Simulation summary

Task: estimate the DFT (r2SCAN) result for TaP (tantalum phosphide) in I4_1md.
Answer: bulk density of states at the Fermi level 0.0332 states/(eV atom)

Q: What does PBEsol + non-self-consistent spin-orbit coupling on rescaled r2SCAN geometries give for RhAl (rhodium aluminide) in Pm-3m?
A: The bulk density of states at the Fermi level is 0.234 states/(eV atom).

Q: What does PBEsol + non-self-consistent spin-orbit coupling on rescaled r2SCAN geometries give for Mo3Al in Pm-3n?
A: The bulk density of states at the Fermi level is 0.406 states/(eV atom).

Q: What does PBEsol + non-self-consistent spin-orbit coupling on rescaled r2SCAN geometries give for CoSi (cobalt monosilicide) in P2_13?
A: The bulk density of states at the Fermi level is 0.158 states/(eV atom).

Task: estimate the RPBE on rescaled r2SCAN geometries result for Mo3Si (trimolybdenum silicide) in Pm-3n.
Answer: bulk density of states at the Fermi level 0.475 states/(eV atom)

Task: estimate the PBEsol on rescaled r2SCAN geometries result for TiSi2 (titanium disilicide) in Fddd.
Answer: bulk density of states at the Fermi level 0.380 states/(eV atom)

Task: estimate the RPBE on rescaled r2SCAN geometries result for MoSi2 (molybdenum disilicide) in I4/mmm.
Answer: bulk density of states at the Fermi level 0.0802 states/(eV atom)